Relaxed structures from a DFT study of a Ga vacancy near the interface of SiO2 on GaN(1-100)

They can include metastable forms and reference structures, such as a clean host or a free molecule. Learned potentials proposed many of the starting structures, and made any amorphous part.

A periodic cell (Ga79H4N80O70Si35, charge +1), relaxed in r2SCAN:
268
Lattice="12.7344 0 0 0 10.3688 0 -0.7418 0.9081 25.2844" pbc="T T T"
N 10.89 4.697 0.404
Ga 10.906 2.726 0.584
N 4.574 4.836 0.624
Ga 10.936 7.933 0.64
Ga 1.395 8.037 0.599
N 10.853 9.885 0.641
N 1.466 10.026 0.598
Ga 1.405 2.788 0.676
N 7.715 4.606 0.692
N 1.399 4.741 0.657
Ga 7.741 8.016 0.696
Ga 4.594 2.879 0.796
Ga 4.55 8.058 0.801
N 4.625 10.01 0.828
Ga 7.734 2.697 0.943
N 7.7 9.982 0.904
Ga 12.48 5.42 1.442
Ga 12.522 0.231 1.485
Ga 9.341 5.359 1.532
N 12.512 2.18 1.568
Ga 6.171 5.425 1.637
Ga 2.968 5.474 1.583
N 9.346 7.307 1.624
N 12.55 7.37 1.583
Ga 9.352 0.207 1.717
Ga 2.986 0.276 1.685
N 2.983 2.227 1.68
N 9.408 2.151 1.725
N 2.921 7.414 1.675
N 6.162 7.368 1.685
Ga 6.15 0.263 1.834
N 6.112 2.203 1.836
N 12.492 4.778 3.322
Ga 12.511 2.815 3.405
N 2.97 4.802 3.431
N 9.35 4.771 3.416
Ga 12.531 7.998 3.415
N 12.526 9.961 3.371
Ga 2.964 2.843 3.497
Ga 9.374 2.817 3.516
N 6.159 4.8 3.484
Ga 2.942 8.017 3.499
Ga 6.162 7.995 3.521
Ga 9.354 7.966 3.461
N 9.354 9.925 3.525
N 2.97 9.971 3.498
Ga 6.147 2.852 3.609
N 6.153 9.945 3.612
Ga 1.351 5.425 4.327
Ga 10.952 5.414 4.34
Ga 1.353 0.23 4.361
Ga 10.967 0.218 4.377
N 1.358 2.179 4.369
N 10.965 2.176 4.412
Ga 4.532 5.446 4.406
Ga 7.769 5.421 4.386
N 1.356 7.373 4.412
N 4.543 7.388 4.429
N 7.767 7.364 4.424
N 10.96 7.361 4.391
Ga 4.54 0.235 4.452
Ga 7.774 0.226 4.451
N 4.534 2.19 4.46
N 7.776 2.187 4.45
N 1.164 4.713 6.082
Ga 1.35 2.831 6.205
Ga 10.944 2.822 6.233
N 4.729 4.737 6.16
N 7.788 4.784 6.235
N 10.929 4.779 6.2
Ga 10.958 8.006 6.231
N 1.364 9.961 6.215
N 10.951 9.958 6.224
Ga 7.768 2.829 6.271
Ga 4.546 2.851 6.277
Ga 1.37 7.973 6.253
Ga 4.552 7.989 6.275
Ga 7.768 8.012 6.257
N 4.553 9.972 6.279
N 7.766 9.963 6.279
N 2.942 2.192 7.142
N 6.165 2.192 7.17
N 9.36 2.193 7.188
N 12.513 2.17 7.167
Ga -0.2 5.438 7.171
Ga 6.168 5.441 7.167
Ga 9.364 5.433 7.175
N -0.205 7.378 7.217
N 6.163 7.385 7.179
N 9.371 7.377 7.167
N 2.959 7.575 7.238
Ga -0.211 10.589 7.166
Ga 2.944 10.588 7.165
Ga 6.158 10.604 7.166
Ga 9.369 10.605 7.162
Ga -0.227 2.833 8.984
Ga 6.173 2.846 8.995
Ga 9.347 2.837 9.025
Ga 2.958 2.859 8.954
N -0.223 4.793 9.003
N 6.186 4.801 9.002
N 9.36 4.788 9.007
Ga 6.152 8.027 9.016
Ga 9.377 8.024 8.997
N -0.205 9.964 9.003
N 2.957 9.989 9.013
N 6.151 9.973 8.992
N 9.358 9.977 8.996
N 2.963 4.765 9.144
Ga -0.181 8.021 9.069
Ga 2.957 8.023 9.091
N 1.368 2.179 9.86
N 4.567 2.193 9.859
N 10.934 2.203 9.95
Ga 7.78 5.416 9.949
Ga 1.362 5.475 9.905
Ga 4.577 5.469 9.862
N 7.771 7.367 9.871
Ga 1.371 10.587 9.95
Ga 4.56 10.604 9.914
Ga 7.745 10.631 9.884
Ga 10.945 10.613 9.923
N 7.745 2.218 9.958
Ga 10.93 5.419 9.968
N 4.563 7.407 9.998
N 10.954 7.371 9.964
N 1.396 7.411 10.101
Ga 1.376 2.878 11.638
Ga 4.553 2.855 11.66
N 1.355 4.839 11.73
N 4.568 4.814 11.683
Ga 7.779 8.045 11.658
N 4.535 9.971 11.737
N 7.725 9.989 11.682
N 10.95 9.96 11.738
Ga 7.717 2.842 11.822
Ga 10.941 2.854 11.789
N 7.791 4.784 11.805
N 10.905 4.801 11.814
Ga 10.958 8.011 11.789
N 1.387 9.942 11.777
Ga 4.578 8.035 11.866
Ga 1.41 8.019 12.041
N 2.951 2.235 12.517
N -0.161 2.154 12.614
N 6.254 7.346 12.623
Ga 9.328 10.592 12.61
N 6.087 2.152 12.716
N 9.338 2.155 12.653
Ga 2.984 5.425 12.656
Ga 6.161 5.397 12.661
N 9.322 7.429 12.664
Ga -0.207 10.555 12.713
Ga 2.965 10.63 12.714
Ga 6.142 10.558 12.677
Ga -0.226 5.38 12.77
Ga 9.344 5.449 12.827
N -0.245 7.329 12.922
N 3.1 7.376 13.114
H 9.365 2.432 13.638
Si 2.892 2.869 14.167
O 5.965 4.42 14.179
O 2.879 4.456 14.152
O 6.09 9.549 14.197
O 9.159 9.784 14.204
H 2.909 10.283 14.199
Si 0.036 2.761 14.253
Si 5.753 2.842 14.328
O -0.182 4.345 14.264
Si 6.372 7.976 14.275
Si 9.218 8.189 14.275
O -0.214 9.618 14.283
Si 12.153 8.08 14.536
O 9.467 5.029 14.592
O 1.509 2.295 14.781
O 4.27 2.355 14.821
Si 3.628 7.481 14.905
O 7.829 7.606 14.906
O 11.643 1.921 15.046
O 5.208 7.086 14.958
O 10.606 7.762 14.956
O 6.683 2.154 15.414
O 3.671 8.928 15.682
O 0.17 7.377 15.768
O 2.849 6.443 15.857
Si 9.361 4.706 16.169
O 7.898 4.131 16.51
Si 11.365 2.282 16.599
O 10.383 3.532 16.601
Si 7.274 2.692 16.819
O 8.251 1.466 17.124
O 9.619 5.879 17.244
O 0.04 2.704 17.25
Si 3.892 9.178 17.295
O 10.776 1.02 17.41
Si 0.098 7.593 17.392
Si 2.786 6.418 17.495
O 0.398 9.174 17.569
O 2.79 10.309 17.66
O 1.245 6.593 17.952
O 3.632 7.719 17.966
O 5.288 9.641 17.997
O 6.289 2.933 18.056
Si 9.355 1.063 18.192
O 3.425 5.1 18.171
O 11.478 7.3 18.198
Si 1.431 9.997 18.488
Si 10.118 6.538 18.629
Si 0.426 2.51 18.809
O 9.024 10.009 18.796
O 0.807 0.972 19.082
O 1.631 3.48 19.119
O 8.932 7.499 19.146
O 9.394 2.225 19.322
Si 3.103 4.014 19.343
O 4.138 2.785 19.359
Si 5.726 2.55 19.513
Si 5.627 9.845 19.602
O 11.926 2.942 19.735
O 1.82 9.003 19.675
Si 8.547 8.891 19.843
O 6.043 1.015 19.853
O 10.438 5.589 19.927
O 6.933 8.973 20.048
Si 10.583 2.384 20.416
O 4.304 9.547 20.512
O 6.366 3.431 20.721
O 3.154 4.645 20.82
Si 2.907 8.76 20.825
O 10.896 0.901 20.945
O 3.287 7.21 20.878
O 8.162 5.327 21.151
O 5.482 5.846 21.222
O 9.418 9.091 21.215
Si 9.762 5.068 21.314
O 10.079 3.484 21.48
Si 6.683 4.793 21.528
Si 3.88 5.883 21.515
O 12.057 8.972 21.773
Si 10.714 9.901 21.784
O 2.065 9.127 22.146
O 10.348 5.755 22.699
Si 0.583 9.273 22.784
O 3.481 5.804 23.097
O 0.318 10.861 23.111
O 6.689 4.673 23.156
O 10.532 10.417 23.303
O 2.634 0.882 23.844
O 8.214 11.039 23.823
O 8.267 6.605 23.939
O 5.432 11.068 23.888
Si 9.874 6.461 24.085
O 5.631 6.823 24.135
Si 6.896 5.847 24.238
O 0.547 8.414 24.154
Si 9.75 1.031 24.275
Si 1.098 1.28 24.252
O 10.095 2.596 24.359
O 0.79 2.844 24.361
Si 4.037 6.627 24.357
O 10.441 7.919 24.363
Si 6.864 1.169 24.541
Si 4.034 1.299 24.497
O 4.082 2.894 24.543
O 3.474 8.107 24.52
H 7.051 8.723 24.47
O 6.956 2.743 24.665
H 0.696 5.985 24.974

A periodic cell (Ga79H4N80O70Si35, charge +2, net moment 1 μB), relaxed in r2SCAN:
268
Lattice="12.7344 0 0 0 10.3688 0 -0.7418 0.9081 25.2844" pbc="T T T"
N 10.947 4.696 0.434
Ga 10.948 2.724 0.596
Ga 10.966 7.93 0.642
Ga 1.423 8.039 0.606
N 1.494 10.027 0.62
Ga 1.443 2.789 0.704
N 7.749 4.592 0.705
N 1.446 4.742 0.72
N 4.6 4.822 0.65
Ga 7.769 8.006 0.688
N 10.892 9.882 0.653
Ga 4.627 2.866 0.809
Ga 4.579 8.049 0.807
N 4.647 9.999 0.84
Ga 7.77 2.682 0.939
N 7.728 9.972 0.912
Ga 12.552 0.239 1.497
Ga 9.378 5.353 1.527
Ga 12.527 5.426 1.489
N 12.553 2.193 1.605
Ga 6.209 5.411 1.637
Ga 3.024 5.475 1.625
N 9.373 7.301 1.625
N 12.579 7.372 1.607
Ga 9.381 0.199 1.715
Ga 3.015 0.272 1.696
N 9.445 2.142 1.725
N 3.017 2.224 1.714
N 2.948 7.41 1.702
N 6.186 7.353 1.695
Ga 6.177 0.244 1.837
N 6.149 2.181 1.833
Ga 12.556 2.83 3.437
N 9.415 4.766 3.416
N 12.599 4.797 3.435
Ga 12.546 8.021 3.421
N 12.564 9.983 3.396
Ga 3.013 2.834 3.522
Ga 9.418 2.812 3.508
N 3.043 4.792 3.521
N 6.213 4.773 3.49
Ga 2.969 8.025 3.51
Ga 6.191 7.972 3.519
Ga 9.378 7.964 3.451
N 9.383 9.918 3.528
N 2.989 9.98 3.524
Ga 6.207 2.823 3.593
N 6.167 9.92 3.624
Ga 7.8 0.205 4.446
Ga 10.986 0.23 4.378
Ga 1.379 0.255 4.393
N 1.401 2.246 4.445
N 7.824 2.162 4.442
N 11.003 2.185 4.421
Ga 7.831 5.403 4.365
Ga 10.993 5.43 4.352
Ga 1.454 5.481 4.368
N 4.553 7.32 4.447
N 7.791 7.346 4.42
N 1.378 7.396 4.436
N 10.983 7.377 4.4
Ga 4.568 0.22 4.469
N 4.59 2.185 4.47
Ga 4.648 5.37 4.463
Ga 10.976 2.831 6.235
Ga 4.653 2.927 6.236
N 7.809 4.761 6.208
N 10.991 4.793 6.211
Ga 7.76 7.987 6.245
Ga 10.932 8.035 6.228
N 1.392 9.946 6.242
N 10.968 9.983 6.231
Ga 7.818 2.808 6.253
Ga 1.445 2.869 6.277
Ga 4.568 7.925 6.253
Ga 1.308 7.99 6.255
N 4.53 9.877 6.29
N 7.765 9.939 6.278
N 1.581 4.986 6.507
Ga 6.146 5.34 7.04
N 3.044 2.227 7.106
N 6.198 2.178 7.144
Ga 6.154 10.582 7.148
Ga -0.194 0.257 7.167
N -0.157 2.235 7.161
N 9.396 2.192 7.185
Ga 9.37 5.424 7.153
Ga 12.466 5.487 7.235
N 6.128 7.306 7.16
N 9.36 7.373 7.16
N 12.497 7.413 7.238
Ga 2.972 10.611 7.152
Ga 9.37 10.605 7.162
N 2.798 7.024 7.28
N 2.58 5.592 7.371
N 2.811 4.991 8.662
Ga 2.947 2.864 8.895
N 6.12 4.783 8.907
Ga 6.16 2.829 8.972
Ga 9.335 2.839 9.021
Ga -0.246 2.851 8.999
N 9.327 4.79 8.987
N 12.454 4.808 9.025
Ga 6.128 8.019 8.992
Ga 9.348 8.029 8.991
N 2.931 9.941 8.962
N -0.221 10.01 9.001
N 6.127 9.968 8.971
N 9.342 9.98 8.991
Ga 2.901 8.002 9.12
Ga -0.229 8.072 9.088
N 1.388 2.225 9.829
N 4.526 2.219 9.817
Ga 4.547 5.497 9.772
N 7.734 7.364 9.845
N 7.725 2.218 9.935
Ga 7.734 5.415 9.9
Ga 1.252 5.521 9.932
Ga 1.37 10.603 9.942
Ga 4.528 10.598 9.889
Ga 7.724 10.63 9.872
Ga 10.92 10.63 9.931
N 10.921 2.218 9.95
Ga 10.865 5.435 9.987
N 4.524 7.413 9.959
N 10.921 7.386 9.964
N 1.343 7.435 10.107
Ga 1.367 2.882 11.636
Ga 4.525 2.859 11.635
N 4.49 4.821 11.557
Ga 7.748 8.046 11.641
N 1.344 4.845 11.69
N 4.505 9.981 11.702
N 7.7 9.99 11.664
N 10.926 9.972 11.737
Ga 7.69 2.846 11.803
Ga 10.919 2.865 11.799
N 7.748 4.789 11.753
N 10.871 4.812 11.818
Ga 10.928 8.024 11.798
N 1.367 9.964 11.76
Ga 4.545 8.051 11.856
Ga 1.384 8.051 12.077
N 2.939 2.242 12.505
N -0.173 2.169 12.601
N 9.308 2.165 12.642
Ga 2.961 5.444 12.626
Ga 6.099 5.397 12.582
N 6.214 7.343 12.584
N 9.287 7.434 12.649
Ga 9.297 10.6 12.606
N 6.06 2.155 12.683
Ga -0.227 10.571 12.711
Ga 2.947 10.637 12.727
Ga 6.112 10.561 12.655
Ga -0.247 5.389 12.764
Ga 9.295 5.455 12.821
N -0.269 7.336 12.917
N 3.07 7.387 13.098
H 9.325 2.442 13.627
O 5.918 4.435 14.102
O 2.885 4.47 14.115
Si 0.028 2.774 14.249
Si 2.889 2.883 14.155
O -0.187 4.358 14.249
Si 6.338 7.966 14.248
O 6.051 9.537 14.161
O 9.119 9.789 14.194
H 2.895 10.28 14.197
Si 5.74 2.86 14.298
Si 9.183 8.194 14.265
O -0.229 9.621 14.27
Si 12.126 8.088 14.54
O 9.424 5.034 14.58
O 1.505 2.316 14.768
O 4.266 2.365 14.805
O 5.179 7.068 14.924
Si 3.606 7.483 14.914
O 7.793 7.602 14.88
O 10.575 7.771 14.938
O 11.639 1.925 15.031
O 6.698 2.197 15.374
O 3.673 8.922 15.69
O 0.14 7.383 15.769
O 2.825 6.442 15.856
Si 9.34 4.715 16.164
O 7.876 4.156 16.528
Si 11.345 2.283 16.585
O 10.358 3.529 16.565
Si 7.252 2.709 16.809
O 8.217 1.477 17.127
O 0.016 2.708 17.243
O 9.63 5.885 17.234
Si 3.89 9.174 17.305
O 10.746 1.02 17.384
Si 0.087 7.6 17.396
Si 2.769 6.416 17.498
O 0.408 9.176 17.567
O 2.796 10.311 17.669
O 1.227 6.589 17.949
O 6.239 2.936 18.026
O 3.616 7.715 17.97
O 5.29 9.628 18.002
Si 9.333 1.068 18.182
O 3.413 5.099 18.169
O 11.465 7.323 18.203
Si 1.433 10.001 18.493
Si 10.112 6.546 18.626
Si 0.414 2.513 18.801
O 9.014 10.013 18.791
O 0.796 0.976 19.073
O 1.621 3.482 19.109
O 8.919 7.5 19.141
O 9.389 2.227 19.314
Si 3.089 4.02 19.348
O 4.128 2.797 19.389
Si 5.718 2.56 19.503
Si 5.63 9.852 19.604
O 11.917 2.946 19.731
O 1.82 9.012 19.688
O 6.045 1.026 19.839
Si 8.546 8.895 19.842
O 10.438 5.598 19.925
O 6.934 8.984 20.061
Si 10.575 2.388 20.411
O 4.306 9.563 20.517
O 6.387 3.442 20.699
O 3.127 4.666 20.822
Si 2.913 8.775 20.834
O 3.296 7.227 20.91
O 10.89 0.909 20.954
O 8.169 5.349 21.163
O 5.479 5.839 21.232
O 9.431 9.087 21.209
Si 9.767 5.074 21.313
O 10.07 3.488 21.477
Si 6.692 4.797 21.522
Si 3.878 5.886 21.523
O 12.073 8.982 21.778
Si 10.722 9.902 21.78
O 2.077 9.149 22.16
O 10.368 5.749 22.704
Si 0.594 9.284 22.792
O 3.497 5.789 23.114
O 0.326 10.871 23.136
O 6.708 4.672 23.155
O 10.551 10.403 23.308
O 8.247 11.035 23.842
O 2.654 0.874 23.86
O 5.456 11.058 23.902
O 8.304 6.589 23.977
Si 9.915 6.454 24.094
Si 6.924 5.835 24.244
O 5.653 6.809 24.167
O 0.564 8.422 24.166
Si 9.786 1.027 24.28
Si 1.122 1.284 24.266
O 10.146 2.59 24.377
O 0.826 2.849 24.392
Si 4.057 6.611 24.368
O 10.481 7.911 24.377
Si 6.891 1.162 24.545
Si 4.057 1.29 24.503
O 3.483 8.086 24.542
H 7.061 8.716 24.466
O 4.099 2.885 24.555
O 6.982 2.736 24.662
H 0.746 5.996 25.039

A periodic cell (Ga79H4N80O70Si35, charge +2, net moment 1 μB), relaxed in r2SCAN:
268
Lattice="12.7344 0 0 0 10.3688 0 -0.7418 0.9081 25.2844" pbc="T T T"
N 10.876 4.686 0.355
Ga 10.902 2.718 0.542
Ga 1.411 2.784 0.632
N 1.42 4.738 0.583
N 4.568 4.831 0.637
Ga 10.929 7.934 0.607
Ga 1.4 8.039 0.574
N 10.848 9.882 0.622
N 1.475 10.022 0.576
N 7.715 4.602 0.688
Ga 7.74 8.011 0.674
Ga 4.594 2.873 0.788
Ga 4.549 8.056 0.796
N 4.625 10.006 0.821
Ga 7.734 2.69 0.924
N 7.701 9.977 0.892
Ga 12.483 5.426 1.307
Ga 12.524 0.222 1.44
N 12.515 2.165 1.514
Ga 9.347 5.351 1.503
N 12.549 7.372 1.547
Ga 6.174 5.423 1.624
Ga 2.952 5.47 1.566
N 9.348 7.297 1.612
Ga 9.352 0.206 1.695
Ga 2.985 0.277 1.666
N 2.978 2.23 1.671
N 9.411 2.151 1.708
N 2.915 7.408 1.675
N 6.163 7.364 1.682
Ga 6.153 0.262 1.818
N 6.116 2.202 1.828
N 12.498 4.768 3.14
Ga 12.508 2.808 3.331
N 12.531 9.954 3.342
N 9.365 4.766 3.423
Ga 9.355 7.965 3.435
Ga 12.529 8.003 3.371
Ga 2.955 2.84 3.485
Ga 9.382 2.808 3.497
N 2.926 4.804 3.458
N 6.156 4.806 3.499
Ga 2.932 8.023 3.486
Ga 6.166 8.004 3.502
N 9.352 9.918 3.51
N 2.966 9.974 3.489
Ga 6.149 2.851 3.594
N 6.154 9.95 3.608
Ga 1.242 5.424 4.215
Ga 11.024 5.414 4.198
Ga 1.346 0.236 4.333
Ga 10.971 0.2 4.343
N 1.339 2.184 4.345
Ga 4.517 5.475 4.347
Ga 4.539 0.245 4.434
Ga 7.779 0.234 4.433
N 10.978 2.148 4.371
N 4.532 2.199 4.448
N 7.781 2.196 4.445
Ga 7.788 5.436 4.365
N 10.965 7.35 4.377
N 1.341 7.358 4.408
N 4.537 7.402 4.425
N 7.77 7.373 4.422
N 0.555 4.622 5.907
N 11.621 4.627 5.925
N 4.772 4.727 6.117
Ga 1.26 2.781 6.18
Ga 11.024 2.752 6.195
N 7.816 4.795 6.232
Ga 1.351 8.025 6.216
Ga 4.585 8.041 6.247
Ga 10.964 8.009 6.204
Ga 7.764 8.05 6.234
N 1.367 9.979 6.199
N 10.955 9.952 6.21
Ga 4.543 2.809 6.265
Ga 7.786 2.824 6.261
N 4.55 10.001 6.276
N 7.776 9.989 6.277
N 2.901 2.267 7.122
Ga 2.935 0.26 7.157
Ga 6.164 0.257 7.168
Ga 9.388 0.259 7.152
N 12.516 2.112 7.211
N 6.173 2.213 7.166
N 9.403 2.245 7.167
Ga 6.187 5.468 7.181
N 6.17 7.403 7.177
N 9.381 7.396 7.174
N 2.958 7.635 7.234
Ga -0.208 10.555 7.184
Ga 9.152 5.536 7.33
N -0.195 7.458 7.254
Ga -0.186 5.582 7.368
Ga -0.221 2.822 9.009
Ga 2.952 2.831 8.968
Ga 9.363 2.833 9.032
Ga 6.174 2.856 8.999
N 6.195 4.82 8.999
N 9.378 4.797 9.039
Ga 6.159 8.054 9.025
Ga 9.393 8.068 9.032
N -0.201 9.99 9.032
N 2.955 10.013 9.001
N 6.157 9.993 8.99
N 9.369 10.01 8.992
N -0.215 4.798 9.076
Ga -0.171 8.074 9.133
Ga 2.962 8.064 9.138
N 2.966 4.763 9.199
N 1.375 2.196 9.887
N 4.569 2.206 9.858
Ga 4.61 5.494 9.905
N 7.782 7.382 9.873
Ga 4.565 10.616 9.927
Ga 7.747 10.65 9.894
N 7.753 2.238 9.952
N 10.936 2.227 9.974
Ga 7.765 5.434 10.002
Ga 10.935 5.442 10.037
Ga 1.358 5.501 9.998
N 4.571 7.426 10.001
N 10.96 7.389 9.987
Ga 1.382 10.606 9.981
Ga 10.95 10.638 9.953
N 1.405 7.431 10.125
Ga 1.383 2.884 11.675
Ga 4.555 2.86 11.674
N 4.568 4.822 11.694
Ga 7.783 8.059 11.677
N 4.537 9.979 11.738
N 7.732 10.001 11.685
Ga 7.719 2.847 11.834
Ga 10.946 2.865 11.827
N 1.365 4.848 11.778
N 7.792 4.791 11.822
Ga 10.963 8.028 11.829
N 1.391 9.953 11.794
N 10.951 9.974 11.757
N 10.909 4.813 11.854
Ga 4.582 8.05 11.892
Ga 1.422 8.04 12.097
N 2.962 2.243 12.536
N -0.156 2.166 12.637
N 6.259 7.35 12.628
Ga 9.328 10.604 12.633
N 6.092 2.158 12.714
N 9.336 2.167 12.67
Ga 2.996 5.432 12.703
Ga 6.155 5.401 12.692
N 9.322 7.437 12.681
Ga -0.199 10.569 12.739
Ga 6.141 10.565 12.686
Ga -0.216 5.389 12.823
Ga 2.972 10.636 12.752
Ga 9.341 5.459 12.862
N -0.24 7.339 12.947
N 3.104 7.385 13.135
H 9.352 2.446 13.654
Si 2.91 2.868 14.193
O 5.985 4.417 14.197
O 2.909 4.455 14.189
O 6.091 9.55 14.199
O 9.153 9.792 14.219
H 2.911 10.283 14.223
Si 0.044 2.764 14.286
Si 5.77 2.839 14.339
O -0.179 4.347 14.302
Si 6.373 7.979 14.289
Si 9.216 8.198 14.298
O -0.214 9.627 14.301
O 9.446 5.003 14.608
Si 12.154 8.091 14.567
O 1.522 2.298 14.797
O 4.292 2.345 14.832
Si 3.636 7.489 14.94
O 7.828 7.608 14.918
O 5.213 7.075 14.956
O 10.605 7.767 14.97
O 11.648 1.912 15.058
O 6.718 2.14 15.398
O 3.7 8.93 15.709
O 0.171 7.38 15.789
O 2.85 6.45 15.881
Si 9.352 4.686 16.19
Si 11.364 2.267 16.614
O 10.38 3.515 16.61
O 7.895 4.109 16.55
Si 7.278 2.658 16.827
O 8.254 1.429 17.121
O 9.622 5.879 17.234
O 0.039 2.694 17.258
Si 3.898 9.18 17.323
O 10.78 1 17.417
Si 0.096 7.598 17.416
Si 2.785 6.421 17.523
O 0.394 9.18 17.584
O 2.791 10.309 17.676
O 6.268 2.872 18.046
O 1.243 6.597 17.973
O 3.632 7.72 17.991
O 5.293 9.641 18.022
Si 9.355 1.035 18.195
O 3.422 5.1 18.192
O 11.469 7.303 18.209
Si 1.43 10.002 18.502
Si 10.113 6.528 18.626
Si 0.42 2.511 18.821
O 9.031 9.981 18.801
O 0.812 0.978 19.099
O 1.611 3.498 19.133
O 8.919 7.475 19.152
O 9.382 2.202 19.319
O 4.116 2.759 19.343
Si 3.095 4 19.351
Si 5.703 2.528 19.512
Si 5.627 9.831 19.629
O 11.91 2.934 19.737
O 1.813 9.004 19.687
O 6.025 1.003 19.896
O 10.428 5.56 19.909
Si 8.544 8.87 19.85
O 6.935 8.961 20.067
Si 10.569 2.368 20.413
O 4.306 9.508 20.533
O 6.335 3.438 20.704
O 3.171 4.604 20.84
Si 2.901 8.735 20.827
O 10.888 0.886 20.945
O 3.247 7.175 20.869
O 8.146 5.316 21.14
O 5.471 5.859 21.233
O 9.419 9.065 21.22
Si 9.744 5.048 21.292
O 10.055 3.466 21.476
Si 6.664 4.792 21.515
Si 3.867 5.867 21.517
O 12.058 8.952 21.76
Si 10.714 9.881 21.774
O 2.07 9.099 22.157
O 10.331 5.749 22.67
Si 0.582 9.251 22.771
O 6.672 4.669 23.149
O 3.467 5.794 23.104
O 0.321 10.841 23.096
O 10.539 10.394 23.299
O 2.644 0.868 23.826
O 8.212 11.023 23.805
O 8.245 6.612 23.919
O 5.434 11.059 23.879
Si 9.852 6.457 24.044
O 0.535 8.394 24.144
Si 9.748 1.019 24.248
Si 1.109 1.269 24.222
Si 6.883 5.844 24.224
O 5.616 6.82 24.153
O 10.091 2.583 24.328
O 0.808 2.833 24.328
O 10.434 7.906 24.343
Si 4.022 6.62 24.357
Si 6.867 1.161 24.523
Si 4.038 1.292 24.482
O 4.084 2.887 24.538
O 3.453 8.096 24.528
H 7.047 8.718 24.454
O 6.965 2.734 24.65
H 0.771 5.966 24.898
